formula	system	theory	remark	result
surface step W(CH2)(ads) → W(ads) + CH2(ads) on tetragonal-phase WSi2(112) with Si termination	-	harmonic transition-state theory on rev-vdW-DF2	this method missed its lab check on barriers	200 °C forward rate constant, log10(k/s⁻¹) -1.0; 300 °C forward rate constant, log10(k/s⁻¹) 1.4; 400 °C forward rate constant, log10(k/s⁻¹) 3.2
decomposition of adsorbed CH3NH2 to adsorbed CH3 and adsorbed NH2 on the Rh(111) surface	-	harmonic transition-state theory on r²SCAN+rVV10//rev-vdW-DF2	the same calculation in rev-vdW-DF2 missed its lab check on barriers; the slab's lower magnetic state isn't used	200 °C forward rate constant, log10(k/s⁻¹) -8.1; 300 °C forward rate constant, log10(k/s⁻¹) -4.4; 400 °C forward rate constant, log10(k/s⁻¹) -1.7; log10 of the backward rate constant in site⁻¹ s⁻¹ at 300 °C and unit coverages -5.4; reactive sticking coefficient at 300 °C (log10) -8.4
CH3NH2(a) → CH3NH(a) + H(a) on the Mo(321) facet	-	harmonic transition-state theory on rev-vdW-DF2	this method missed its lab check on barriers	200 °C forward rate constant, log10(k/s⁻¹) 7.4; 300 °C forward rate constant, log10(k/s⁻¹) 8.3; 400 °C forward rate constant, log10(k/s⁻¹) 9.0; log10 of the backward rate constant in site⁻¹ s⁻¹ at 300 °C and unit coverages -3.3; reactive sticking coefficient at 300 °C (log10) 0.0
surface reaction C6H6(ads) + O(ads) → cyclo[CCHCHCHCHCH](ads) + OH(ads) on Ru(10-15)	-	harmonic transition-state theory on RPBE//rev-vdW-DF2	-	log10 of the forward reaction rate per site in s⁻¹ at unit coverages and 200 °C -3.7; log10 of the forward reaction rate per site in s⁻¹ at unit coverages and 300 °C -0.9; log10 of the forward reaction rate per site in s⁻¹ at unit coverages and 400 °C 1.1; log10 of the backward rate constant in site⁻¹ s⁻¹ at 300 °C and unit coverages 2.0
loss of one Br atom from adsorbed SiBr3Cl to the surface, forming SiBr2Cl* and Br*, on Si-terminated MoSi2(112) in the tetragonal phase	-	harmonic transition-state theory on RPBE//rev-vdW-DF2	the reactant is unbound in this method, so this means little	200 °C forward rate constant, log10(k/s⁻¹) 5.9; 300 °C forward rate constant, log10(k/s⁻¹) 7.0; 400 °C forward rate constant, log10(k/s⁻¹) 7.9
CH2CHCHCHCHCH(a) → CH2CHCHCCHCH(a) + H(a) on the Cu(111) facet	-	harmonic transition-state theory on optB88-vdW//rev-vdW-DF2	the same calculation in rev-vdW-DF2 missed its lab check on barriers	200 °C forward rate constant, log10(k/s⁻¹) 0.9; 300 °C forward rate constant, log10(k/s⁻¹) 3.0; 400 °C forward rate constant, log10(k/s⁻¹) 4.5; log10 of the backward rate constant in site⁻¹ s⁻¹ at 300 °C and unit coverages 7.1
the reaction CHNH* → CNH* + H* on Si-terminated C54-TiSi2(111)	-	harmonic transition-state theory on RPBE//rev-vdW-DF2	-	200 °C forward rate constant, log10(k/s⁻¹) -2.3; 300 °C forward rate constant, log10(k/s⁻¹) 0.4; 400 °C forward rate constant, log10(k/s⁻¹) 2.3
Ta(N(CH3)2)5(ad) → Ta(N(CH3)2)4(ad) + N(CH3)2(ad) on Al3Ta(110) (Al-terminated)	-	harmonic transition-state theory on optB88-vdW//rev-vdW-DF2	the same calculation in rev-vdW-DF2 missed its lab check on barriers	200 °C forward rate constant, log10(k/s⁻¹) 2.7; 300 °C forward rate constant, log10(k/s⁻¹) 3.8; 400 °C forward rate constant, log10(k/s⁻¹) 4.6; log10 of the backward rate constant in site⁻¹ s⁻¹ at 300 °C and unit coverages -7.5; reactive sticking coefficient at 300 °C (log10) -5.7
reaction cyclo[CCCCHCH]* → CCHCHCC* on Sc/Si-terminated ScSi(010) (axes c < a < b)	-	harmonic transition-state theory on optB88-vdW//rev-vdW-DF2	the same calculation in rev-vdW-DF2 missed its lab check on barriers	200 °C forward rate constant, log10(k/s⁻¹) 2.7; 300 °C forward rate constant, log10(k/s⁻¹) 4.6; 400 °C forward rate constant, log10(k/s⁻¹) 5.9; log₁₀ of the backward rate constant k_b (s⁻¹) at 300 °C 10.6
reaction Al(N(CH3)2)(Cp)* → Al(Cp)* + N(CH3)2* on Al-terminated RuAl(100)	-	harmonic transition-state theory on optB88-vdW//rev-vdW-DF2	the same calculation in rev-vdW-DF2 missed its lab check on barriers	200 °C forward rate constant, log10(k/s⁻¹) 4.4; 300 °C forward rate constant, log10(k/s⁻¹) 6.2; 400 °C forward rate constant, log10(k/s⁻¹) 7.5; log10 of the backward rate constant in site⁻¹ s⁻¹ at 300 °C and unit coverages 12.4
loss of one H atom from adsorbed CHC to the surface, forming C2* and H*, on Al-terminated Al3Ti(110)	-	harmonic transition-state theory on optB88-vdW//rev-vdW-DF2	the same calculation in rev-vdW-DF2 missed its lab check on barriers	200 °C forward rate constant, log10(k/s⁻¹) 3.0; 300 °C forward rate constant, log10(k/s⁻¹) 4.9; 400 °C forward rate constant, log10(k/s⁻¹) 6.2; log10 of the backward rate constant in site⁻¹ s⁻¹ at 300 °C and unit coverages 7.8
CH2NH2* → CH2* + NH2* on Ni/Si-terminated NiSi(111)	-	harmonic transition-state theory on optB88-vdW//rev-vdW-DF2	the same calculation in rev-vdW-DF2 missed its lab check on barriers	200 °C forward rate constant, log10(k/s⁻¹) 3.0; 300 °C forward rate constant, log10(k/s⁻¹) 4.9; 400 °C forward rate constant, log10(k/s⁻¹) 6.2; log10 of the backward rate constant in site⁻¹ s⁻¹ at 300 °C and unit coverages -3.6
CH2NC(CH3)NC(a) → CHNC(CH3)NC(a) + H(a) on the Co(0001) facet	-	harmonic transition-state theory on RPBE//rev-vdW-DF2	-	200 °C forward rate constant, log10(k/s⁻¹) 9.3; 300 °C forward rate constant, log10(k/s⁻¹) 10.0; 400 °C forward rate constant, log10(k/s⁻¹) 10.5; log10 of the backward rate constant in site⁻¹ s⁻¹ at 300 °C and unit coverages 7.0
reaction AlH2(iPr-amd)* → AlH(iPr-amd)* + H* on Al/Ni-terminated NiAl(110)	iPr-amd: N,N'-diisopropylacetamidinate	harmonic transition-state theory on RPBE//rev-vdW-DF2	-	200 °C forward rate constant, log10(k/s⁻¹) 12.7; 300 °C forward rate constant, log10(k/s⁻¹) 12.8; 400 °C forward rate constant, log10(k/s⁻¹) 12.9; log10 of the backward rate constant in site⁻¹ s⁻¹ at 300 °C and unit coverages 11.5; reactive sticking coefficient at 300 °C (log10) 0.0
step with initial state cyclo[C(CH2CH3)(O)CHCCHCH]* and final state CH3CH2C(O)CHCCHCH* on Ir (211)	-	harmonic transition-state theory on RPBE//rev-vdW-DF2	-	200 °C forward rate constant, log10(k/s⁻¹) 5.0; 300 °C forward rate constant, log10(k/s⁻¹) 6.5; 400 °C forward rate constant, log10(k/s⁻¹) 7.6; log₁₀ of the backward rate constant k_b (s⁻¹) at 300 °C -1.4
NiI2(a) → NiI(a) + I(a) on the Ni(111) facet	-	harmonic transition-state theory on optB88-vdW//rev-vdW-DF2	the same calculation in rev-vdW-DF2 missed its lab check on barriers; the saddle has no imaginary mode on a rigid slab	200 °C forward rate constant, log10(k/s⁻¹) 9.0; 300 °C forward rate constant, log10(k/s⁻¹) 9.6; 400 °C forward rate constant, log10(k/s⁻¹) 10.0; log10 of the backward rate constant in site⁻¹ s⁻¹ at 300 °C and unit coverages 11.6
CH3NH* → CH3* + NH* on Al-terminated θ-CuAl2(001)	-	harmonic transition-state theory on RPBE//rev-vdW-DF2	-	200 °C forward rate constant, log10(k/s⁻¹) -4.3; 300 °C forward rate constant, log10(k/s⁻¹) -1.1; 400 °C forward rate constant, log10(k/s⁻¹) 1.2; log10 of the backward rate constant in site⁻¹ s⁻¹ at 300 °C and unit coverages -11.2
reaction Al(acac)(CH3)* → Al(acac)* + CH3* on Al/Rh-terminated RhAl(110)	acac: acetylacetonate	harmonic transition-state theory on optB88-vdW//rev-vdW-DF2	the same calculation in rev-vdW-DF2 missed its lab check on barriers	200 °C forward rate constant, log10(k/s⁻¹) 3.0; 300 °C forward rate constant, log10(k/s⁻¹) 5.2; 400 °C forward rate constant, log10(k/s⁻¹) 6.7; log10 of the backward rate constant in site⁻¹ s⁻¹ at 300 °C and unit coverages 6.4